K2ThSe3 (C2/m) was studied in r2SCAN+rVV10, where its average volume of potassium atoms by Bader partitioning equals 21.7 Å3, its average volume of thorium atoms by Bader partitioning equals 22.4 Å3 and its average volume of selenium atoms by Bader partitioning equals 41.6 Å3.
TlPbI₂Cl (Cmcm) was studied in r2SCAN+rVV10, where its average volume of thallium atoms by Bader partitioning equals 31.6 Å3, its average volume of lead atoms by Bader partitioning equals 26.0 Å3, its average volume of iodine atoms by Bader partitioning equals 46.7 Å3 and its average volume of chlorine atoms by Bader partitioning equals 34.1 Å3.